{"compound": "reaction Al(Cp)* → Al* + (Cp)* on Al-terminated RuAl(100)", "method": "optB88-vdW//rev-vdW-DF2", "remark": "the same calculation in rev-vdW-DF2 missed its lab check; DFT didn't follow the whole path", "forward activation barrier from the adsorbed reactant [eV]": 0.31, "apparent activation energy relative to the gas-phase reactant [eV]": -0.60}
{"compound": "reactant complex of the gas-phase protolysis Al(N(CH3)2)3 + HCOOH → Al(N(CH3)2)2(HCOO) + HN(CH3)2", "system": "multiplicity: singlet", "method": "r2SCAN-D4//ωB97X-D3(BJ)", "remark": "not checked against measurements", "298 K enthalpy referenced to the isolated reactants [kJ/mol]": -31.0}
{"compound": "free-standing (011) slab of monoclinic (P21/c) ZrO₂ with 8 cation layers", "system": "uncapped, biaxial strain: -1.5%", "method": "r2SCAN+rVV10", "remark": "not checked against measurements", "average bond length of 2-fold coordinated surface O [Å]": 2.00, "average Bader charge of 2-fold coordinated surface O [e]": -1.25, "average bond length of 3-fold coordinated surface O [Å]": 2.13, "average Bader charge of 3-fold coordinated surface O [e]": -1.33}
{"compound": "Ru segregated at the Σ5 (210)[001] symmetric tilt grain boundary in fcc Rh", "system": "substitutional at a Rh site 1.1 Å from the GB plane, one solute per 0.81 nm²", "method": "r2SCAN", "remark": "this method missed its lab check", "energy change on moving the solute from a substitutional site in bulk Rh to the segregation site [eV]": -0.07}
{"compound": "La substituting for Hf paired with an O vacancy at the 180° domain wall on (110) in polar orthorhombic (Pca2₁) Hf₀.₅Zr₀.₅O₂", "system": "with the tetragonal pattern reversed and the polar layers in register, cations ordered in planes that alternate along c, charge +1, defect at (0, 0, 0) and (0.25, -0.25, 0.25) of the non-polar parent's cell, 3-fold O site, one defect per 74 Å² of wall, wall moving with oxygen crossing the cation plane", "method": "LDA on r2SCAN+rVV10 geometries", "remark": "not checked against measurements; depends on the cell's width", "domain-wall propagation barrier in the absence of the defect, at equal wall area [eV]": 0.257}
{"compound": "Ru(0001) (clean surface)", "system": "full inhibitor layer of HCOOH (bound by HCOOH → CHO2* + ½ H2), A = 1.57 nm², θ = 7.6 molecules nm⁻²", "method": "optB88-vdW//r2SCAN+rVV10", "remark": "r2SCAN+rVV10 missed its lab check on layers' densities and losses", "reaction energy per molecule, averaged over the layer [eV]": -1.45, "re-adsorption reaction energy of the least strongly bound molecule [eV]": -1.12}
{"compound": "polar o-Hf₀.₅Zr₀.₅O₂ with 3.12% of the cations replaced by Ba and 1.56% of the O sites left vacant as compensation", "system": "(001) film, -3% biaxial strain, Zr₁₆Hf₁₅BaO₆₃ SQS cell, single domain, axis 1 = long axis, axis 3 ∥ P (fluorite reference)", "method": "r2SCAN+rVV10", "remark": "functionals disagree widely", "e33 (clamped-ion) [C/m2]": 0.64, "internal-strain contribution to the piezoelectric constant e33 [C/m2]": -1.33}
{"compound": "bare TiSi₂(001) in the C54 phase", "system": "full inhibitor layer of trimethoxy(propyl)silane (bound by Si(nPr)(OMe)3 → SiC5H13O2* + CH3O*), A = 1.57 nm², θ = 1.3 molecules nm⁻²", "method": "r2SCAN+rVV10", "remark": "this method missed its lab check on layers' densities and losses; sensitive to the site; the slab has a lower form", "reaction energy per molecule, averaged over the layer [eV]": -2.67, "re-adsorption reaction energy of the least strongly bound molecule [eV]": -2.70}
{"compound": "the reaction CH3CH(CH3)NCHCNCH(CH3)CH3* → CH3CH(CH3)NCHC* + CH3CH(CH3)N* on Si-terminated CoSi2(111)", "method": "r2SCAN+rVV10//rev-vdW-DF2", "remark": "the same calculation in rev-vdW-DF2 missed its lab check", "forward activation barrier from the adsorbed reactant [eV]": 1.31}
{"compound": "gaseous GaI2", "system": "name: gallium diiodide", "method": "ωB97X-D3(BJ)", "Ga–I interatomic distance (central atom to ligand) [Å]": 2.490, "I–Ga–I angle [°]": 120}
{"compound": "a-SiO₂ functionalized with OH at 4.1 groups/nm²", "system": "surface O atom (bonded to Si, and to Si of the adsorbate; 0.4 Å below the adsorbate-free surface's top heavy atom) beside the adsorbed product of the step O-H* + SiPh(OMe)3 → O-Si(OMe)3* + C6H6, areal coverage of 0.69 per square nanometer", "method": "HSE06 ΔSCF on r2SCAN+rVV10 geometries", "remark": "its lab check passed, but had no case like this; one small patch, and a learned potential made the glass; the surface is metastable, as it has a lower form; the product may have lower forms", "O 1s binding energy (referenced to the vacuum level of the adsorbate-free surface, calibrated to one measured line) [eV]": 538.15, "E_B(O 1s) − E_B(substrate O 1s) [eV]": -0.02}
{"compound": "α-La₃Al₁₁", "system": "crystal structure from r²SCAN, cell edges a, b, c in order of increasing length", "method": "PBEsol + Boltzmann transport with a constant mean free path", "remark": "the same calculation in r2SCAN missed its lab check; the mean Hall coefficient's sign depends on the scattering that is assumed", "low-field Hall coefficient R_0 for H ∥ a at T = 295 K [×10⁻¹⁰ m³/C]": -4.70, "ordinary R_H at 295 K (H ∥ b, low-field limit, negative if electron-like) [×10⁻¹⁰ m³/C]": -1.26, "low-field ordinary Hall coefficient R_H at 295 K for B ∥ c [×10⁻¹⁰ m³/C]": -1.06, "low-field ordinary Hall constant at 295 K, averaged over field directions (positive if hole-like) [×10⁻¹⁰ m³/C]": -2.34}
{"compound": "tricarbonyl(1,3-cyclohexadiene)ruthenium adsorbed on Mo(110), with half a layer of O in threefold hollows (2×1)", "system": "adsorbed as the whole molecule, 0.89 per square nanometre", "method": "rev-vdW-DF2", "remark": "not checked against measurements; at best metastable, as a reacted form is lower in r2SCAN+rVV10", "adsorption energy, negative when adsorption is favourable [eV]": -1.43}
{"compound": "Ru₂Al₃", "space_group": "I4/mmm", "system": "point defect v_Al, Wyckoff position 2a of Al", "method": "r2SCAN + defect scattering theory", "remark": "not checked against measurements", "orientationally averaged specific residual resistivity (dilute limit) [μΩ cm per at.%]": 26.0, "dilute-limit defect resistivity per at.% for current along a [μΩ cm per at.%]": 11.2, "residual resistivity increase per at.% of defects along [001], dilute limit [μΩ cm per at.%]": 55.4}
{"compound": "gas-phase dissociative ionization e⁻ + 1,4-C6H4F2 → C6H3F2 (SMILES Fc1[c]cc(F)cc1) + H⁺ + 2 e⁻", "system": "parent molecule: 1,4-difluorobenzene", "method": "PBE0-D3(BJ)//ωB97X-D3(BJ)", "thermodynamic threshold energy at 0 K [eV]": 18.41}
{"compound": "the gas-phase abstraction MoOCl4 + H → MoOCl3 + HCl", "method": "PBE0-D3(BJ)//ωB97X-D3(BJ)", "remark": "the same calculation in ωB97M-V missed its lab check on activation energies", "activation enthalpy ΔH‡ at 298 K for the doublet pathway from isolated reactants [kJ/mol]": -8.0}